First-principles data

crystal; method; energy barrier for the surface reaction from the adsorbed initial state [eV]
CH3CHCH(a) → CH2CHCH(a) + H(a) on the Rh(100) facet; RPBE//rev-vdW-DF2; 0.44